{"compound": "Ge2SSe", "system": "two-dimensional (2D) nanosheet, biaxial strain ε_∥ = -1.2%", "method": "HSE06@PBE", "electron affinity [eV]": 3.16}
{"compound": "BN", "system": "sheet, +2.4% biaxial strain in its plane", "method": "r²SCAN", "electron affinity [eV]": 0.90}
{"compound": "HfZrS4", "system": "two-dimensional (2D) nanosheet", "method": "GGA-PBE", "electron affinity [eV]": 5.28}
{"compound": "CuInP2Se6", "system": "sheet, +1% uniaxial strain along a shortest lattice vector", "method": "r²SCAN", "electron affinity [eV]": 4.32}
{"compound": "Ga6TeSe2S3", "system": "two-dimensional (2D) nanosheet, uniaxial strain ε_xx = -0.8%, x ∥ shortest lattice vector", "method": "HSE06@PBE", "remark": "doubtful", "electron affinity [eV]": 3.77}
{"compound": "AgNbCl6", "system": "two-dimensional (2D) nanosheet, fixed NaNbCl6 cell", "method": "r²SCAN", "electron affinity [eV]": 5.40}
{"compound": "Sb2SeTe2", "system": "two-dimensional (2D) nanosheet", "method": "HSE06@PBE", "remark": "doubtful", "electron affinity [eV]": 3.84}
{"compound": "InSbSeTe2", "system": "two-dimensional (2D) nanosheet, biaxial strain ε_∥ = +1%", "method": "GGA-PBE", "remark": "doubtful", "electron affinity [eV]": 4.86}
{"compound": "germanium(II) telluride (GeTe)", "system": "two-dimensional (2D) nanosheet", "method": "WC", "electron affinity [eV]": 3.49}
{"compound": "In2SeS", "system": "two-dimensional (2D) nanosheet", "method": "GGA-PBE", "remark": "doubtful", "electron affinity [eV]": 4.76}
{"compound": "Sn2S3Se", "system": "two-dimensional (2D) nanosheet", "method": "PBE+SOC", "remark": "doubtful", "electron affinity [eV]": 5.09}
{"compound": "plumbous bromide (PbBr2)", "system": "two-dimensional (2D) nanosheet", "method": "HSE06@PBE", "electron affinity [eV]": 4.07}
{"compound": "plumbous iodide (PbI2)", "system": "two-dimensional (2D) nanosheet", "method": "PBE+D3", "electron affinity [eV]": 3.83}
{"compound": "cobaltous chloride (CoCl2)", "system": "two-dimensional (2D) nanosheet, biaxial strain ε_∥ = +2.4%", "method": "GGA-PBE", "electron affinity [eV]": 5.96}
{"compound": "In4TeSeS2", "system": "two-dimensional (2D) nanosheet", "method": "GGA-PBEsol", "remark": "doubtful", "electron affinity [eV]": 4.58}
{"compound": "corrosive sublimate (HgCl2)", "system": "two-dimensional (2D) nanosheet", "method": "HSE06@PBE", "electron affinity [eV]": 4.83}